Calculated properties

[DFT (r2SCAN)] rhombohedral ordered ZnSe₀.₅Te₀.₅ (R3m, #160), neutral antisite tellurium on the zinc sublattice (TeZn) (next to 1 Se and 3 Te), 28-atom host supercell, chemical potentials taken from the elemental phases: formation energy = 3.4 eV
[DFT (PBEsol)] tetragonal CaPtCuGa₂ (I4̄m2, #119), neutral antisite copper on the gallium sublattice (CuGa), 25-atom host supercell, chemical potentials taken from the elemental phases: formation energy = 0.9 eV